Relaxed structures from a DFT study of interstitial H near the interface of SiO2 on the polar faces of 4H-SiC (model 3)

They can include metastable forms and reference structures, such as a clean host or a free molecule. Learned potentials proposed many of the starting structures, and made any amorphous part.

A periodic cell (C91H9O62Si119, net moment 1 μB), relaxed in r2SCAN:
281
Lattice="11.0972 0 0 -0.4268 11.089 0 -0.2774 0.1456 26.3739" pbc="T T T"
C 8.104 1.027 0.512
C 7.128 3.779 0.643
C 4.112 4.499 0.599
C 3.262 7.483 0.574
C 5.457 9.633 0.648
C 0.038 0.056 0.727
C 5.03 1.525 0.684
C 1.962 2.187 0.745
C 10.162 3.047 0.715
C 1.158 5.232 0.737
C 6.299 6.694 0.729
H 7.49 11.05 0.655
C 9.301 5.958 0.781
C 0.332 8.176 0.782
C 8.539 8.951 0.772
C 2.414 10.412 0.831
Si 9.81 1.306 1.243
Si 3.715 2.753 1.227
Si 6.729 2.058 1.28
Si 0.742 3.515 1.331
Si 8.852 4.243 1.303
Si 5.841 4.98 1.288
Si 2.861 5.745 1.258
Si 8.016 7.18 1.329
Si 4.998 7.915 1.293
Si 4.184 10.89 1.279
Si -0.108 6.458 1.36
Si 2.027 8.658 1.365
Si 10.231 9.448 1.397
Si 1.624 0.545 1.608
Si 7.023 9.611 1.597
C 9.727 1.271 3.172
C 6.727 2.015 3.173
C 3.72 2.755 3.157
C 0.747 3.495 3.222
C 8.853 4.224 3.2
C 5.857 4.974 3.182
C 2.88 5.724 3.171
C -0.097 6.454 3.244
C 8.027 7.189 3.229
C 4.989 7.925 3.2
C 4.166 10.881 3.192
C 2.033 8.662 3.252
C 10.168 9.418 3.271
C 7.157 10.164 3.318
C 1.61 0.537 3.399
Si 6.292 0.303 3.848
Si 8.438 2.499 3.82
Si 5.436 3.249 3.807
Si 2.456 3.996 3.822
Si 7.579 5.458 3.832
Si 4.575 6.203 3.829
Si 3.34 1.042 3.879
Si 0.308 1.789 3.894
Si 10.562 4.731 3.85
Si 1.608 6.938 3.865
Si 9.723 7.683 3.876
Si 6.714 8.392 3.853
Si 3.735 9.159 3.859
Si 0.761 9.88 3.935
Si 8.882 10.653 3.867
C 6.293 0.289 5.74
C 8.434 2.501 5.724
C 5.44 3.246 5.71
C 2.459 3.992 5.728
C 10.568 4.732 5.747
C 7.574 5.461 5.73
C 4.583 6.204 5.727
C 3.324 1.037 5.766
C 0.315 1.78 5.776
C 1.608 6.943 5.759
C 9.716 7.687 5.767
C 6.715 8.404 5.752
C 3.737 9.165 5.755
C 0.757 9.893 5.81
C 8.869 10.641 5.76
Si 6.721 2.014 6.347
Si 5.863 4.973 6.347
Si 1.606 0.546 6.399
Si 9.709 1.276 6.38
Si 3.739 2.766 6.364
Si 0.754 3.506 6.379
Si 8.861 4.232 6.352
Si 2.884 5.712 6.373
Si -0.099 6.457 6.386
Si 8.004 7.186 6.371
Si 5.01 7.923 6.374
Si 2.038 8.662 6.407
Si 10.14 9.407 6.41
Si 7.152 10.135 6.363
Si 4.167 10.887 6.383
C 6.719 2.012 8.231
C 3.731 2.765 8.248
C 8.869 4.239 8.236
C 5.86 4.976 8.235
C 1.601 0.547 8.294
C 9.713 1.273 8.257
C 0.758 3.506 8.271
C 2.879 5.716 8.266
C -0.093 6.467 8.278
C 8.012 7.192 8.255
C 5.004 7.924 8.263
C 2.031 8.667 8.298
C 10.142 9.412 8.301
C 7.154 10.132 8.254
C 4.158 10.884 8.265
Si 7.153 3.746 8.837
Si 10.985 0.05 8.93
Si 8.005 0.774 8.861
Si 5.001 1.53 8.871
Si 2.037 2.276 8.917
Si 10.143 2.996 8.875
Si 4.15 4.482 8.888
Si 1.177 5.231 8.913
Si 9.297 5.97 8.884
Si 6.305 6.704 8.871
Si 3.302 7.431 8.925
Si 0.326 8.188 8.946
Si 8.44 8.907 8.92
Si 5.441 9.649 8.884
Si 2.453 10.395 8.917
C 7.998 0.764 10.735
C 7.157 3.75 10.701
C 10.978 0.059 10.842
C 4.99 1.53 10.756
C 2.04 2.283 10.827
C 10.144 2.987 10.756
C 4.141 4.484 10.783
C 1.172 5.236 10.815
C 9.314 5.977 10.77
C 6.313 6.709 10.75
C 3.293 7.428 10.836
C 8.45 8.899 10.836
C 5.438 9.644 10.77
C 2.449 10.401 10.812
C 0.331 8.204 10.868
Si 6.717 2.017 11.286
Si 8.876 4.241 11.316
Si 5.87 4.98 11.312
Si 1.601 0.555 11.442
Si 9.662 1.288 11.429
Si 0.735 3.511 11.415
Si 8.019 7.154 11.441
Si 5.018 7.914 11.395
Si 7.149 10.133 11.389
Si 4.165 10.886 11.391
Si 3.756 2.775 11.469
Si 2.867 5.697 11.479
Si -0.091 6.473 11.468
Si 2.044 8.693 11.496
Si 10.144 9.433 11.519
C 6.711 1.998 13.096
C 8.902 4.254 13.139
C 5.852 4.987 13.13
C 1.601 0.589 13.327
C 0.705 3.518 13.297
C 5.023 7.883 13.271
C 7.135 10.11 13.264
C 4.183 10.883 13.274
C 9.608 1.299 13.355
C 2.861 5.677 13.441
C -0.067 6.488 13.389
C 8.023 7.111 13.371
C 2.076 8.723 13.433
C 3.787 2.782 13.45
C 10.15 9.461 13.485
Si 6.316 0.333 13.77
Si 0.234 1.796 13.848
Si 3.356 1.026 13.919
Si 8.279 2.653 13.865
Si 5.643 3.3 13.895
Si 10.51 4.76 13.893
Si 7.532 5.265 13.889
Si 4.629 6.141 13.871
Si 6.735 8.354 13.851
Si 2.384 3.916 14.047
Si 1.646 6.997 14.041
Si 9.711 7.684 14.023
Si 3.849 9.163 13.967
Si 8.772 10.663 14.003
Si 0.803 9.994 14.075
C 7.159 3.728 15.116
O 6.426 0.549 15.387
O 3.419 0.854 15.543
O 0.084 1.87 15.461
O 10.211 4.832 15.526
O 4.852 5.944 15.484
H 9.698 7.651 15.507
O 6.697 8.261 15.478
O 4.216 9.151 15.602
O 8.447 10.685 15.638
O 2.045 3.641 15.682
O 1.77 7.197 15.679
O 1.014 10.246 15.722
H 7.165 3.721 16.201
Si 1.008 2.651 16.528
Si 5.539 8.755 16.5
Si 7.094 11.11 16.451
Si 2.399 0.174 16.598
Si 10.514 4.889 17.111
Si 4.707 6.054 17.081
Si 1.865 6.761 17.235
O 1.699 1.45 17.344
O 6.291 9.96 17.288
O 7.883 1.227 17.443
O 0.001 3.434 17.524
O 0.589 5.88 17.517
O 3.174 5.87 17.498
O 5.197 7.545 17.515
O 5.519 4.881 17.814
O 2.737 10.549 17.815
O 9.323 5.499 18.031
O 1.838 7.868 18.414
Si 7.595 1.679 18.944
O 7.042 3.194 19.023
Si 5.735 4.124 19.224
Si 9.63 6.296 19.44
O 10.518 7.67 19.415
Si 2.587 10.556 19.427
O 4.473 3.202 19.649
O 6.525 0.689 19.672
O 9.003 1.604 19.741
Si 0.919 8.241 19.71
O 1.159 9.854 19.827
O 3.832 9.636 19.925
O 8.179 6.72 19.988
O 3.077 0.96 20.07
O 6.005 5.238 20.363
O 10.409 5.213 20.377
O 5.88 7.898 20.477
Si 3.859 2.199 20.776
Si 6.783 6.594 20.776
Si 4.78 8.947 21.035
O 1.367 7.649 21.163
Si 6.291 0.605 21.287
Si 9.076 1.687 21.346
O 5.051 1.561 21.676
O 2.931 3.057 21.778
O 9.411 3.188 21.793
Si 10.341 4.501 21.824
O 5.585 10.17 21.754
O 10.179 0.67 21.939
O 7.637 1.21 21.953
O 3.831 8.124 22.04
O 2.779 5.708 22.09
Si 2.473 7.29 22.292
O 0.683 4.14 22.435
O 7.131 6.477 22.356
Si 2.282 4.265 22.629
O 9.62 5.533 22.817
O 8.755 9.688 23.23
Si 8.252 6.068 23.436
Si 9.543 11.095 23.389
O 2.024 7.627 23.85
O -0.101 11.041 24.089
O 2.666 4.217 24.218
O 8.718 7.349 24.29
O 9.067 0.914 24.364
Si 8.081 8.801 24.403
O 7.169 2.549 24.489
O 7.676 5.061 24.529
O 6.473 8.668 24.496
O 5.232 4.121 24.597
O 4.075 6.419 24.748
O 3.983 9.134 24.67
O 5.995 11.164 24.675
Si 3.178 7.756 25.041
Si 7.625 1.129 25.052
Si 3.889 4.839 25.108
Si 6.73 3.931 25.159
Si 5.406 9.719 25.172
Si 0.834 0.397 25.549
O 1.372 1.97 25.697
O 8.523 9.52 25.779
O 1.752 10.547 25.777
H 4.746 1.653 25.959
H 9.92 3.211 25.991
H 0.825 5.367 26.013
H 6.037 6.826 26.009
H 9.059 6.125 26.067
H 0.053 8.329 26.058

A periodic cell (C91H9O62Si119, charge -1), relaxed in r2SCAN:
281
Lattice="11.0972 0 0 -0.4268 11.089 0 -0.2774 0.1456 26.3739" pbc="T T T"
C 3.25 7.445 0.53
C 4.122 4.493 0.591
C 5.553 9.653 0.631
C 0.024 0.066 0.73
C 8.028 0.796 0.659
C 5.02 1.504 0.702
C 1.949 2.202 0.746
C 10.123 3.02 0.725
C 7.129 3.77 0.671
C 1.142 5.222 0.74
C 9.291 5.977 0.788
C 6.285 6.737 0.77
C 0.353 8.184 0.789
C 8.519 8.988 0.817
C 2.385 10.438 0.776
Si 3.72 2.744 1.22
Si 2.86 5.74 1.24
Si 9.763 1.27 1.262
Si 6.722 2.024 1.298
Si 0.719 3.507 1.332
Si 8.843 4.252 1.312
Si 5.845 5.003 1.293
Si 8.01 7.212 1.335
Si 4.947 8.008 1.332
Si 4.174 10.82 1.289
Si -0.104 6.474 1.356
Si 2.089 8.679 1.367
Si 10.242 9.446 1.39
Si 7.179 10.186 1.353
Si 1.619 0.552 1.596
H 3.774 9.144 1.932
C 9.729 1.28 3.192
C 6.734 2.026 3.192
C 3.721 2.77 3.156
C 0.746 3.503 3.226
C 8.856 4.24 3.21
C 5.862 4.974 3.189
C 2.889 5.738 3.166
C -0.096 6.459 3.245
C 8.028 7.217 3.226
C 5.056 7.906 3.24
C 7.164 10.164 3.234
C 4.183 10.934 3.219
C 2.007 8.661 3.271
C 10.173 9.432 3.274
C 1.619 0.544 3.393
Si 6.303 0.307 3.843
Si 8.441 2.514 3.824
Si 5.439 3.254 3.805
Si 2.462 4.01 3.812
Si 10.565 4.741 3.849
Si 7.577 5.479 3.826
Si 4.595 6.211 3.83
Si 3.751 9.168 3.772
Si 3.35 1.057 3.877
Si 0.315 1.793 3.89
Si 1.609 6.949 3.86
Si 9.732 7.699 3.865
Si 6.735 8.426 3.85
Si 0.766 9.885 3.934
Si 8.876 10.654 3.858
C 6.31 0.296 5.743
C 8.44 2.515 5.73
C 5.446 3.255 5.715
C 2.464 4.002 5.726
C 10.574 4.742 5.75
C 7.58 5.478 5.73
C 4.588 6.21 5.733
C 6.733 8.432 5.749
C 3.743 9.175 5.731
C 3.328 1.049 5.769
C 0.323 1.789 5.778
C 1.615 6.948 5.761
C 9.725 7.697 5.765
C 0.762 9.906 5.814
C 8.873 10.65 5.759
Si 6.727 2.022 6.342
Si 8.866 4.245 6.348
Si 5.867 4.984 6.342
Si 1.614 0.555 6.395
Si 9.716 1.286 6.372
Si 3.744 2.774 6.359
Si 0.761 3.516 6.372
Si 2.89 5.721 6.368
Si -0.09 6.467 6.379
Si 8.013 7.203 6.362
Si 5.012 7.943 6.351
Si 2.054 8.674 6.388
Si 10.148 9.418 6.402
Si 7.162 10.151 6.366
Si 4.173 10.886 6.362
C 6.725 2.02 8.232
C 3.737 2.774 8.248
C 8.875 4.249 8.237
C 5.867 4.985 8.235
C 1.608 0.556 8.296
C 9.72 1.281 8.256
C 0.765 3.514 8.27
C 2.886 5.724 8.267
C -0.087 6.475 8.277
C 8.019 7.202 8.252
C 5.014 7.934 8.255
C 2.039 8.676 8.292
C 10.148 9.42 8.3
C 7.162 10.142 8.26
C 4.166 10.892 8.258
Si 7.159 3.754 8.832
Si 10.993 0.058 8.924
Si 8.012 0.783 8.858
Si 5.007 1.536 8.863
Si 2.044 2.284 8.911
Si 10.15 3.004 8.869
Si 4.157 4.49 8.882
Si 1.184 5.24 8.907
Si 9.303 5.98 8.877
Si 6.31 6.714 8.861
Si 3.311 7.441 8.913
Si 0.335 8.197 8.936
Si 8.447 8.916 8.915
Si 5.447 9.658 8.876
Si 2.462 10.402 8.907
C 8.005 0.771 10.736
C 7.164 3.756 10.7
C 6.319 6.716 10.746
C -0.112 0.066 10.841
C 4.997 1.536 10.754
C 2.047 2.29 10.826
C 10.151 2.994 10.754
C 4.149 4.491 10.781
C 1.178 5.243 10.813
C 9.32 5.984 10.768
C 3.301 7.435 10.831
C 8.457 8.906 10.835
C 5.445 9.651 10.768
C 2.456 10.408 10.809
C 0.338 8.211 10.865
Si 6.724 2.023 11.281
Si 8.882 4.247 11.309
Si 5.877 4.987 11.306
Si 1.608 0.56 11.435
Si 9.669 1.294 11.423
Si 0.741 3.517 11.409
Si 8.025 7.16 11.434
Si 5.025 7.921 11.387
Si 7.156 10.139 11.384
Si 4.173 10.892 11.386
Si 3.763 2.781 11.462
Si 2.874 5.704 11.47
Si -0.085 6.48 11.46
Si 2.051 8.699 11.487
Si 10.151 9.439 11.512
C 6.718 2.003 13.095
C 8.908 4.259 13.134
C 5.859 4.992 13.125
C 1.608 0.593 13.322
C 0.711 3.523 13.294
C 5.03 7.887 13.266
C 7.141 10.115 13.264
C 4.191 10.888 13.273
C 9.615 1.304 13.354
C 3.794 2.787 13.449
C 2.867 5.682 13.437
C -0.061 6.492 13.386
C 8.029 7.116 13.367
C 2.082 8.727 13.429
C 10.156 9.465 13.482
Si 6.323 0.338 13.769
Si 0.242 1.8 13.842
Si 6.741 8.358 13.846
Si 3.363 1.03 13.915
Si 8.286 2.659 13.861
Si 5.649 3.306 13.891
Si 10.515 4.764 13.886
Si 7.539 5.271 13.883
Si 4.635 6.146 13.862
Si 2.391 3.92 14.041
Si 1.652 7.001 14.033
Si 9.717 7.688 14.018
Si 3.855 9.167 13.961
Si 8.779 10.667 13.999
Si 0.808 9.998 14.067
C 7.166 3.734 15.112
O 6.438 0.555 15.389
O 3.425 0.852 15.541
O 0.095 1.868 15.457
O 10.213 4.828 15.52
O 4.855 5.948 15.477
H 9.705 7.654 15.502
O 6.703 8.259 15.474
O 4.222 9.15 15.598
O 8.455 10.685 15.637
O 2.053 3.642 15.68
O 1.774 7.2 15.673
O 1.015 10.248 15.716
H 7.172 3.727 16.198
Si 1.017 2.65 16.523
Si 5.545 8.752 16.495
Si 7.103 11.108 16.451
Si 2.403 0.171 16.592
Si 10.514 4.882 17.105
Si 4.71 6.051 17.072
Si 1.866 6.756 17.226
O 1.708 1.448 17.34
O 6.296 9.956 17.283
O 7.899 1.212 17.457
O 0.006 3.429 17.517
O 0.591 5.872 17.503
O 3.177 5.867 17.49
O 5.204 7.539 17.51
O 5.515 4.867 17.797
O 2.734 10.531 17.804
O 9.324 5.491 18.025
O 1.835 7.857 18.408
Si 7.598 1.671 18.956
O 7.041 3.186 19.008
Si 5.727 4.107 19.207
Si 9.636 6.267 19.446
O 10.516 7.648 19.417
Si 2.594 10.529 19.418
O 4.47 3.175 19.622
O 6.522 0.686 19.68
Si 0.92 8.217 19.712
O 8.996 1.607 19.768
O 1.167 9.83 19.827
O 3.847 9.615 19.907
O 3.073 0.938 20.048
O 8.187 6.672 20.012
O 5.983 5.224 20.343
O 10.437 5.172 20.349
O 5.901 7.879 20.494
Si 3.846 2.18 20.756
Si 6.781 6.557 20.792
Si 4.791 8.932 21.031
O 1.372 7.617 21.154
Si 6.278 0.605 21.297
Si 9.054 1.69 21.377
O 5.023 1.544 21.669
O 2.91 3.042 21.739
O 5.589 10.161 21.742
O 9.422 3.187 21.812
Si 10.362 4.494 21.818
O 10.115 0.645 21.977
O 7.599 1.252 21.967
O 3.83 8.111 22.021
O 2.799 5.685 22.062
Si 2.482 7.262 22.287
O 0.697 4.14 22.444
O 7.11 6.391 22.369
Si 2.301 4.249 22.622
O 9.639 5.566 22.761
O 8.759 9.628 23.245
Si 8.257 5.999 23.434
Si 9.495 11.061 23.432
O 2.027 7.585 23.834
O -0.132 11.069 24.086
O 2.716 4.184 24.195
O 8.679 7.279 24.302
O 9.014 0.834 24.439
Si 8.064 8.742 24.414
O 7.772 4.906 24.486
O 6.459 8.62 24.468
O 5.284 4.123 24.593
O 5.961 11.105 24.625
O 7.146 2.434 24.654
O 4.097 6.394 24.708
O 3.972 9.097 24.662
Si 3.182 7.714 25.037
Si 3.928 4.822 25.102
Si 7.582 0.99 25.182
Si 6.758 3.877 25.199
Si 5.398 9.67 25.172
Si 0.804 0.427 25.547
O 1.337 2.004 25.695
O 1.724 10.591 25.731
O 8.53 9.444 25.782
H 4.751 1.632 25.976
H 9.883 3.191 26
H 0.81 5.362 26.015
H 6.024 6.883 26.048
H 9.051 6.135 26.074
H 0.072 8.338 26.065

A periodic cell (C91H9O62Si119, charge +1), relaxed in r2SCAN:
281
Lattice="11.0972 0 0 -0.4268 11.089 0 -0.2774 0.1456 26.3739" pbc="T T T"
H 4.868 10.25 0.155
C 5.629 9.534 0.54
C 8.026 0.795 0.642
C 4.116 4.509 0.593
C 3.265 7.5 0.559
C 0.025 0.063 0.725
C 5.009 1.55 0.71
C 10.121 3.024 0.718
C 7.13 3.759 0.66
C 1.144 5.231 0.73
C 6.311 6.701 0.744
C 1.944 2.202 0.755
C 9.288 5.971 0.783
C 0.329 8.18 0.771
C 8.51 8.976 0.798
C 2.381 10.423 0.853
Si 3.686 2.799 1.246
Si 9.762 1.28 1.264
Si 6.743 2.036 1.302
Si 0.709 3.517 1.338
Si 8.84 4.249 1.315
Si 5.848 4.977 1.294
Si 2.852 5.749 1.252
Si 8.023 7.203 1.34
Si 4.993 7.907 1.273
Si 7.207 10.203 1.348
Si -0.116 6.463 1.358
Si 2.016 8.655 1.369
Si 10.225 9.45 1.389
Si 3.991 11.076 1.449
Si 1.572 0.574 1.632
C 9.716 1.286 3.187
C 6.716 2.03 3.187
C 3.707 2.775 3.167
C 0.733 3.511 3.226
C 8.843 4.245 3.207
C 5.849 4.988 3.181
C 2.873 5.743 3.163
C -0.109 6.47 3.24
C 8.005 7.224 3.219
C 4.998 7.957 3.169
C 2.026 8.676 3.25
C 7.147 10.173 3.215
C 4.153 10.904 3.249
C 10.164 9.435 3.265
C 1.595 0.557 3.414
Si 8.43 2.522 3.836
Si 5.428 3.268 3.822
Si 2.442 4.02 3.832
Si 7.566 5.483 3.835
Si 4.573 6.223 3.822
Si 6.713 8.439 3.839
Si 6.31 0.317 3.859
Si 3.305 1.083 3.923
Si 0.29 1.81 3.913
Si 10.551 4.748 3.861
Si 1.596 6.951 3.869
Si 9.715 7.704 3.875
Si 3.724 9.158 3.87
Si 0.75 9.893 3.947
Si 8.869 10.662 3.866
C 6.294 0.302 5.739
C 8.427 2.519 5.729
C 5.433 3.263 5.715
C 2.452 4.011 5.73
C 10.562 4.748 5.75
C 7.568 5.483 5.726
C 4.578 6.226 5.717
C 6.711 8.436 5.73
C 3.315 1.056 5.785
C 0.308 1.797 5.786
C 1.601 6.959 5.757
C 9.71 7.703 5.761
C 3.73 9.178 5.752
C 0.75 9.908 5.814
C 8.858 10.654 5.754
Si 1.594 0.56 6.417
Si 9.701 1.291 6.388
Si 6.716 2.031 6.356
Si 3.732 2.788 6.38
Si 0.746 3.524 6.391
Si 8.854 4.251 6.36
Si 5.858 4.993 6.351
Si 2.879 5.731 6.378
Si -0.106 6.472 6.392
Si 7.998 7.207 6.368
Si 5.007 7.941 6.374
Si 2.029 8.675 6.416
Si 10.132 9.421 6.415
Si 7.149 10.153 6.374
Si 4.163 10.899 6.39
C 6.713 2.024 8.231
C 8.863 4.253 8.236
C 5.855 4.991 8.232
C 8.005 7.208 8.248
C 1.595 0.559 8.301
C 9.707 1.284 8.258
C 3.726 2.779 8.253
C 0.753 3.519 8.274
C 2.876 5.73 8.264
C -0.098 6.481 8.277
C 5.003 7.938 8.257
C 2.028 8.68 8.298
C 10.136 9.425 8.3
C 7.149 10.144 8.255
C 4.155 10.896 8.264
Si 7.148 3.759 8.841
Si 10.979 0.062 8.938
Si 8 0.786 8.868
Si 4.996 1.542 8.879
Si 2.032 2.289 8.927
Si 10.138 3.008 8.881
Si 4.146 4.496 8.895
Si 1.173 5.245 8.919
Si 9.291 5.984 8.886
Si 6.301 6.717 8.873
Si 3.299 7.443 8.928
Si 8.436 8.919 8.926
Si 5.438 9.661 8.89
Si 2.449 10.406 8.924
Si 0.321 8.201 8.951
C 7.995 0.773 10.737
C 7.154 3.758 10.7
C 6.31 6.718 10.748
C 10.975 0.068 10.844
C 4.987 1.538 10.758
C 2.037 2.292 10.83
C 10.14 2.996 10.756
C 4.139 4.494 10.784
C 1.169 5.246 10.815
C 9.31 5.987 10.768
C 3.292 7.437 10.834
C 8.448 8.908 10.835
C 5.435 9.653 10.77
C 2.447 10.41 10.813
C 0.329 8.214 10.867
Si 6.714 2.025 11.291
Si 8.872 4.25 11.318
Si 5.868 4.989 11.316
Si 1.599 0.563 11.447
Si 9.659 1.296 11.435
Si 0.732 3.52 11.42
Si 8.016 7.162 11.444
Si 5.016 7.922 11.399
Si 7.147 10.141 11.394
Si 4.164 10.894 11.398
Si 3.754 2.784 11.475
Si 2.866 5.706 11.484
Si -0.093 6.483 11.471
Si 2.042 8.701 11.5
Si 10.142 9.441 11.523
C 6.71 2.003 13.099
C 8.9 4.26 13.138
C 5.852 4.992 13.13
C 1.601 0.594 13.327
C 0.704 3.523 13.298
C 5.022 7.887 13.271
C 7.134 10.115 13.265
C 4.184 10.888 13.277
C 9.607 1.305 13.358
C 2.862 5.681 13.441
C -0.067 6.493 13.389
C 8.022 7.117 13.37
C 2.075 8.727 13.433
C 3.787 2.788 13.451
C 10.15 9.466 13.483
Si 6.316 0.338 13.775
Si 3.356 1.031 13.923
Si 0.234 1.8 13.851
Si 8.278 2.66 13.868
Si 5.643 3.306 13.899
Si 10.509 4.764 13.892
Si 7.531 5.271 13.891
Si 4.629 6.144 13.874
Si 6.734 8.358 13.853
Si 1.647 7 14.042
Si 9.71 7.689 14.025
Si 3.849 9.167 13.971
Si 8.773 10.665 14.003
Si 2.383 3.919 14.05
Si 0.803 9.998 14.076
C 7.159 3.734 15.117
O 6.435 0.553 15.391
O 3.421 0.853 15.545
O 0.09 1.865 15.463
O 10.209 4.828 15.522
O 4.858 5.94 15.484
H 9.697 7.656 15.508
O 6.695 8.258 15.479
O 4.216 9.149 15.604
O 8.45 10.674 15.636
O 2.046 3.638 15.683
O 1.78 7.193 15.678
O 1.016 10.246 15.721
H 7.167 3.728 16.202
Si 1.014 2.644 16.532
Si 5.538 8.75 16.504
Si 7.101 11.1 16.452
Si 2.404 0.169 16.6
Si 10.516 4.88 17.107
Si 4.717 6.044 17.083
Si 1.875 6.744 17.23
O 1.707 1.444 17.349
O 6.291 9.955 17.289
O 7.907 1.209 17.446
O 0.002 3.426 17.523
O 3.182 5.849 17.494
O 0.592 5.871 17.508
O 5.198 7.537 17.518
O 5.537 4.873 17.816
O 2.745 10.531 17.808
O 9.324 5.491 18.025
O 1.852 7.848 18.413
Si 7.621 1.657 18.947
O 7.073 3.174 19.02
Si 5.759 4.097 19.213
Si 9.652 6.267 19.437
O 10.527 7.65 19.417
Si 2.616 10.52 19.421
O 4.504 3.16 19.627
O 6.553 0.667 19.681
Si 0.93 8.217 19.705
O 9.025 1.567 19.753
O 1.19 9.824 19.84
O 3.869 9.594 19.902
O 8.21 6.671 20.025
O 3.115 0.919 20.074
O 10.457 5.17 20.341
O 6.018 5.197 20.37
O 5.915 7.85 20.526
Si 3.898 2.164 20.761
Si 6.811 6.535 20.802
Si 4.804 8.914 21.028
O 1.371 7.61 21.158
Si 6.316 0.578 21.292
Si 9.09 1.66 21.355
O 5.082 1.539 21.681
O 2.981 3.032 21.765
O 9.433 3.163 21.788
Si 10.393 4.455 21.785
O 5.599 10.141 21.756
O 10.187 0.655 21.98
O 7.658 1.18 21.976
O 3.834 8.112 22.037
O 2.807 5.685 22.096
Si 2.484 7.264 22.274
O 0.727 4.08 22.406
O 7.17 6.372 22.383
Si 2.321 4.229 22.608
O 9.7 5.501 22.783
O 8.867 9.608 23.241
Si 8.32 5.956 23.425
Si 9.566 11.061 23.417
O 2.033 7.6 23.843
O -0.068 11.048 24.104
O 2.71 4.176 24.203
O 8.793 7.228 24.306
O 6.557 8.508 24.315
O 9.074 0.818 24.445
Si 8.172 8.685 24.363
O 7.797 4.888 24.498
O 7.125 2.396 24.65
O 5.287 4.117 24.605
O 4.038 9.069 24.641
O 6.041 11.027 24.612
O 4.096 6.392 24.753
Si 3.185 7.717 25.017
Si 5.529 9.542 25.005
Si 3.921 4.809 25.091
Si 7.629 0.968 25.151
Si 6.769 3.858 25.176
Si 0.835 0.433 25.556
O 1.355 2.008 25.706
O 8.489 9.423 25.762
O 1.784 10.615 25.808
H 4.691 1.625 25.988
H 9.88 3.201 25.993
H 0.808 5.363 26.005
H 6.058 6.838 26.022
H 0.057 8.33 26.047
H 9.045 6.131 26.069
